Calculated properties

- Si–Si bond cleavage by water in the Si cluster model Si(SiH₃)F₂-SiH₃ in the aqueous phase, no added explicit water, 1 mol L⁻¹ etchant, direct reaction path bypassing any adduct: ωB97M-V/SMD//B3LYP-D4 (remark: this method missed its lab check) Gibbs energy barrier at 25 °C (largest rise from the reactants or any minimum reached first) 137.8 kJ/mol, log10 of the Eyring rate per bond in s⁻¹ (25 °C, in pure water) -11.3
- Si–Si bond cleavage in SiH₂F-SiH₃ (a cluster model of silicon) via acid hydrolysis with aqueous H₃O⁺, explicit solvation by 3 further H2O, 1 mol dm⁻³ etchant, direct mechanism involving no adduct, as an alternative to the lowest route found: ωB97M-V/C-PCM//B3LYP-D4 (remark: this method missed its lab check; probably too high, as the hydronium must stay beside the bond) Gibbs energy barrier at 25 °C (largest rise from the reactants or any minimum reached first) 185.3 kJ/mol
- O-O-bond-conserving cleavage of the Si-N bond of Si(NHSiH₃)(OH)₂-NHSiH₃ by anionic HO₂⁻ in water (cluster model of silicon nitride), 3 extra explicit H2O, [etchant] = 1 M, associative pathway: ωB97M-V/C-PCM//B3LYP-D4 (remark: this method missed its lab check; ωB97M-V's Si-N barriers are far below those from measured etch rates) Gibbs energy barrier at 25 °C (largest rise from the reactants or any minimum reached first) 60.2 kJ/mol, log10 of the Eyring rate per bond in s⁻¹ (25 °C, 1 mol/L of etchant) 2.2
- breaking of the Si-N bond by HF₂⁻(aq) in SiN_x modeled as the cluster Si(OH)₃-NH₂, 4 extra explicit H2O, [etchant] = 1 M, associative pathway: PBE0-D3(BJ)/SMD//B3LYP-D4 (remark: this method missed its lab check; ωB97M-V's Si-N barriers are far below those from measured etch rates) Gibbs energy barrier at 25 °C (largest rise from the reactants or any minimum reached first) 30.0 kJ/mol, log10 of the Eyring rate per bond in s⁻¹ (25 °C, 1 mol/L of etchant) 7.5
- breaking of the Si-N bond by OH⁻(aq) in SiN_x modeled as the cluster Si(OH)₃-NHSiH₃, 4 extra explicit H2O, [etchant] = 1 M, associative pathway: ωB97M-V/C-PCM//B3LYP-D4 (remark: this method missed its lab check; ωB97M-V's Si-N barriers are far below those from measured etch rates) Gibbs energy barrier at 25 °C (largest rise from the reactants or any minimum reached first) 61.0 kJ/mol, log10 of the Eyring rate per bond in s⁻¹ (25 °C, 1 mol/L of etchant) 2.1
- oxidative reaction of H₂SO₅ with the Ge–H bond of Ge(SiH₃)₃–H (a molecular model of SiGe) in aqueous medium, +3 explicit H2O, [preassociated etchant] = 1 M, one-step oxidation: r2SCAN-D4/SMD//B3LYP-D4 (remark: this method missed its lab check; B3LYP-D4 and ωB97M-V disagree, so the saddle may be misplaced; ωB97M-V's barriers for Ge and SiGe are far above those from measured etch rates) Gibbs energy barrier at 25 °C (largest rise from the reactants or any minimum reached first) 63.0 kJ/mol, log10 of the Eyring rate per bond in s⁻¹ (25 °C, 1 mol/L of preassociated etchant) 1.8
- the aqueous cleavage of the Si-Ge bond of Si(OH)3-GeH3 (a cluster model of SiGe) by water (helped by NH3), 3 further explicit waters, etchant at 1 mol/L, associative path: PBE0-D3(BJ)/SMD//B3LYP-D4 (remark: this method missed its lab check; ωB97M-V's barriers for Ge and SiGe are far above those from measured etch rates) Gibbs energy barrier at 25 °C (largest rise from the reactants or any minimum reached first) 61.7 kJ/mol, log10 of the Eyring rate per bond in s⁻¹ (25 °C, 1 mol/L of etchant) 2.0
- wet-etch step in which OH⁻ breaks the Ge-O bond of Ge(OH)₃-OH in water, 3 extra explicit H2O, [etchant] = 1 M, associative pathway: r2SCAN-D4/SMD//B3LYP-D4 (remark: this method missed its lab check) Gibbs energy barrier at 25 °C (largest rise from the reactants or any minimum reached first) 38.2 kJ/mol, log10 of the Eyring rate per bond in s⁻¹ (25 °C, 1 mol/L of etchant) 6.1
- wet-etch step in which aqueous OH⁻ breaks the Si-Ge bond of the SiGe cluster model Si(GeH₃)(SiH₃)(OH)-GeH₃, 3 extra explicit H2O, [etchant] = 1 M, associative pathway: ωB97M-V/C-PCM//B3LYP-D4 (remark: this method missed its lab check; ωB97M-V's barriers for Ge and SiGe are far above those from measured etch rates) Gibbs energy barrier at 25 °C (largest rise from the reactants or any minimum reached first) 48.8 kJ/mol, log10 of the Eyring rate per bond in s⁻¹ (25 °C, 1 mol/L of etchant) 4.2
- aqueous oxidation of the Si-Sb bond of SiH2(OH)-SbH2 (a cluster model of antimony-doped silicon) by H2O2 with HCl, 3 more H2O in the explicit shell, preassociated etchant at 1 mol/L, alternative to the lowest route, oxidation via several elementary steps: r2SCAN-D4/SMD//B3LYP-D4 (remark: this method missed its lab check; rough, as a constrained structure stands in for a saddle) Gibbs energy barrier at 25 °C (largest rise from the reactants or any minimum reached first) 43.5 kJ/mol
- Zn–Se bond cleavage in Zn(OH)(H₂O)₂-SeH (a cluster model of ZnSe) by HF in aqueous solution, 1 M etchant, 3 more waters treated explicitly, bond from the metal to the incoming group forms first: r2SCAN-D4/SMD//B3LYP-D4 (remark: this method missed its lab check; the metal has fewer neighbors than in many solids, so may react far more easily than its film; the metal may hold too few waters; ωB97M-V's barriers on metals are below measured ones) Gibbs energy barrier at 25 °C (largest rise from the reactants or any minimum reached first) 59.8 kJ/mol, log10 of the Eyring rate per bond in s⁻¹ (25 °C, 1 mol/L of etchant) 2.3